DFT results

r²SCAN on r²SCAN+rVV10 geometries gives a C atom (in a molecule with no bond to the surface; bonded to 3 H and C; one of 2 alike) of intact adsorbed Ru(EtCp)2 on hydroxylated α-Al2O3 (0001) facet with bridge-bonded OH at a surface concentration of 15.3/nm² (adsorbed at an areal density of 0.73/nm²) a C Bader charge (ground state) of -0.01 e, a C Bader charge (core-hole state, incl. hole charge) of -1.10 e, a number of electrons gained by the adsorbate on core-hole formation from Bader analysis, which overestimates the charge transfer of 0.05 and a difference between the highest and lowest initial-state C 1s shifts of like atoms of 0.06 eV.
r²SCAN predicts that the Be_Si–Mg_Si complex in 4H-silicon carbide (4H host, defect of charge -2 at the Si site having 4 C atoms between 1.88 and 1.89 Å away) (remark: the ground state's spin is unsure) has a net Bader charge of one carbon atom located 1.4 Å from the centre of the defect of -2.29 e, a mean Bader charge per atom for 2 C atoms lying 2.4 Å from the defect center of -2.75 e, a mean Bader charge per atom for 2 C atoms lying 2.5 Å from the defect center of -2.74 e, a mean Bader charge per atom for 2 Si atoms lying 2.6 Å from the defect center of 2.74 e, a net Bader charge of one silicon atom located 2.7 Å from the centre of the defect of 2.71 e and a net Bader charge of one carbon atom located 3.3 Å from the centre of the defect of -2.37 e.